SrCaGa<sub>4</sub>O<sub>8</sub> in No. 44 was studied in DFT (r2SCAN) (remark: signs depend on the cell's orientation), where its d<sub>15</sub> equals -0.3 pC/N, its d<sub>24</sub> equals -15.1 pC/N, its d<sub>31</sub> equals 2.5 pC/N, its d<sub>32</sub> equals 6.3 pC/N and its d<sub>33</sub> equals -12.1 pC/N.
ZnNiFeF<sub>6</sub> in No. 102 was studied in r2SCAN+U and HSE06 (remark: signs depend on the cell's orientation), where its d<sub>15</sub> equals 0.0 pC/N, its d<sub>31</sub> equals 0.0 pC/N and its d<sub>33</sub> equals 0.0 pC/N.
Gd<sub>3</sub>Lu<sub>5</sub>O<sub>12</sub> in No. 1 was studied in r2SCAN and HSE06 (remark: signs depend on the cell's orientation), where its d<sub>31</sub> equals 0.1 pC/N, its d<sub>32</sub> equals -0.1 pC/N, its d<sub>33</sub> equals 0.1 pC/N, its d<sub>34</sub> equals 0.5 pC/N, its d<sub>35</sub> equals 0.3 pC/N and its d<sub>36</sub> equals 0.2 pC/N.
ZnMo2O7 in P21 was studied in DFT (r2SCAN) (remark: signs depend on the cell's orientation), where its d<sub>34</sub> equals 1.1 pC/N and its d<sub>36</sub> equals 3.6 pC/N.
kiddcreekite Cu<sub>6</sub>SnWS<sub>8</sub> was studied in DFT (r2SCAN) (remark: signs depend on the cell's orientation), where its d<sub>14</sub> equals 1.1 pC/N.
Within r2SCAN and HSE06, BaLaCuO4 in I4mm (remark: signs depend on the cell's orientation) is found to have a d<sub>15</sub> of 7.4 pC/N, a d<sub>31</sub> of -5.1 pC/N and a d<sub>33</sub> of 18.7 pC/N.
Within DFT (r2SCAN), Cu<sub>3</sub>VTe<sub>3</sub>S in No. 160 (remark: signs depend on the cell's orientation) is found to have a d<sub>15</sub> of 5.7 pC/N, a d<sub>22</sub> of 1.3 pC/N, a d<sub>31</sub> of 1.6 pC/N and a d<sub>33</sub> of -4.6 pC/N.
BaSr<sub>2</sub>MoN<sub>4</sub> in No. 31 was studied in DFT (r2SCAN) (remark: signs depend on the cell's orientation), where its d<sub>15</sub> equals 7.2 pC/N, its d<sub>24</sub> equals 10.2 pC/N, its d<sub>31</sub> equals 32.0 pC/N, its d<sub>32</sub> equals 1.1 pC/N and its d<sub>33</sub> equals -41.3 pC/N.
Within DFT (r2SCAN), Bi<sub>2</sub>GeO<sub>5</sub> in No. 36 (remark: signs depend on the cell's orientation) is found to have a d<sub>15</sub> of -8.0 pC/N, a d<sub>24</sub> of 35.8 pC/N, a d<sub>31</sub> of 0.6 pC/N, a d<sub>32</sub> of 14.2 pC/N and a d<sub>33</sub> of 23.6 pC/N.
Within r2SCAN+rVV10 and r2SCAN, BaAg<sub>2</sub>GeSe<sub>2</sub>S<sub>2</sub> in No. 5 (remark: signs depend on the cell's orientation) is found to have a d<sub>14</sub> of 0.9 pC/N, a d<sub>16</sub> of 4.8 pC/N, a d<sub>21</sub> of 1.7 pC/N, a d<sub>22</sub> of -1.0 pC/N, a d<sub>23</sub> of 1.1 pC/N and a d<sub>25</sub> of -12.1 pC/N.
Within DFT (r2SCAN), InAl<sub>2</sub>N<sub>3</sub> in No. 9 (remark: signs depend on the cell's orientation) is found to have a d<sub>31</sub> of 1.1 pC/N, a d<sub>32</sub> of 1.1 pC/N, a d<sub>33</sub> of -2.3 pC/N and a d<sub>35</sub> of -0.4 pC/N.
Within r2SCAN+rVV10 and r2SCAN, SrAg<sub>2</sub>SnSeS<sub>3</sub> in No. 1 (remark: signs depend on the cell's orientation) is found to have a d<sub>11</sub> of -1.7 pC/N, a d<sub>12</sub> of -2.5 pC/N, a d<sub>13</sub> of 1.7 pC/N, a d<sub>14</sub> of -3.3 pC/N, a d<sub>15</sub> of 3.3 pC/N and a d<sub>16</sub> of 6.5 pC/N.
Within DFT (r2SCAN), Bi<sub>3</sub>(TeO<sub>6</sub>)(BO<sub>3</sub>) in No. 173 (remark: signs depend on the cell's orientation) is found to have a d<sub>14</sub> of 0.2 pC/N, a d<sub>15</sub> of 6.9 pC/N, a d<sub>31</sub> of 1.7 pC/N and a d<sub>33</sub> of 13.2 pC/N.
Cu<sub>2</sub>In<sub>2</sub>TeS<sub>3</sub> in No. 5 was studied in DFT (r2SCAN) (remark: signs depend on the cell's orientation), where its d<sub>14</sub> equals -4.5 pC/N, its d<sub>16</sub> equals 4.0 pC/N, its d<sub>21</sub> equals 1.7 pC/N, its d<sub>22</sub> equals 0.2 pC/N, its d<sub>23</sub> equals -1.3 pC/N and its d<sub>25</sub> equals -3.0 pC/N.
Within r2SCAN+rVV10 and r2SCAN, In2S5 in Cc (remark: signs depend on the cell's orientation) is found to have a d<sub>11</sub> of 0.8 pC/N, a d<sub>12</sub> of -10.3 pC/N, a d<sub>13</sub> of 5.8 pC/N, a d<sub>15</sub> of 1.4 pC/N, a d<sub>24</sub> of -1.7 pC/N and a d<sub>26</sub> of -22.8 pC/N.
Within r2SCAN+rVV10 and r2SCAN, Ba3Sr3As4P2 in P-62m (remark: signs depend on the cell's orientation) is found to have a d<sub>11</sub> of -3.9 pC/N.
Within DFT (r2SCAN), Zn<sub>4</sub>V<sub>2</sub>O<sub>9</sub> in No. 4 (remark: signs depend on the cell's orientation) is found to have a d<sub>14</sub> of -1.6 pC/N, a d<sub>16</sub> of 5.3 pC/N, a d<sub>21</sub> of 1.3 pC/N, a d<sub>22</sub> of 2.5 pC/N, a d<sub>23</sub> of -0.5 pC/N and a d<sub>25</sub> of -12.6 pC/N.
Within DFT (r2SCAN), Ag2BiAlS4 in Pmn21 (remark: signs depend on the cell's orientation) is found to have a d<sub>15</sub> of 13.5 pC/N, a d<sub>24</sub> of -26.7 pC/N, a d<sub>31</sub> of -2.8 pC/N, a d<sub>32</sub> of -6.1 pC/N and a d<sub>33</sub> of 11.7 pC/N.
NH<sub>3</sub> in No. 198 was studied in r2SCAN+rVV10 and r2SCAN (remark: signs depend on the cell's orientation), where its d<sub>14</sub> equals -19.0 pC/N.
Sr(OH)Cl in No. 186 was studied in DFT (r2SCAN) (remark: signs depend on the cell's orientation), where its d<sub>15</sub> equals -14.1 pC/N, its d<sub>31</sub> equals 3.5 pC/N and its d<sub>33</sub> equals -9.1 pC/N.
ZnBeSe2 in Cm was studied in DFT (r2SCAN) (remark: signs depend on the cell's orientation), where its d<sub>31</sub> equals -0.4 pC/N, its d<sub>32</sub> equals 0.7 pC/N, its d<sub>33</sub> equals -0.3 pC/N and its d<sub>35</sub> equals 0.8 pC/N.
Within DFT (r2SCAN), Y<sub>11</sub>Nb<sub>3</sub>O<sub>24</sub> in No. 1 (remark: signs depend on the cell's orientation) is found to have a d<sub>11</sub> of -1.3 pC/N, a d<sub>12</sub> of 0.0 pC/N, a d<sub>13</sub> of -0.6 pC/N, a d<sub>14</sub> of -6.4 pC/N, a d<sub>15</sub> of 0.6 pC/N and a d<sub>16</sub> of -0.3 pC/N.
AgIn<sub>3</sub>Se<sub>5</sub> in No. 1 was studied in r2SCAN+rVV10 and r2SCAN (remark: signs depend on the cell's orientation), where its d<sub>31</sub> equals -0.2 pC/N, its d<sub>32</sub> equals 0.5 pC/N, its d<sub>33</sub> equals 1.4 pC/N, its d<sub>34</sub> equals -0.7 pC/N, its d<sub>35</sub> equals -8.2 pC/N and its d<sub>36</sub> equals -4.8 pC/N.
BiGaO<sub>2</sub>S in No. 99 was studied in DFT (r2SCAN) (remark: signs depend on the cell's orientation), where its d<sub>15</sub> equals 51.4 pC/N, its d<sub>31</sub> equals 0.4 pC/N and its d<sub>33</sub> equals 7.9 pC/N.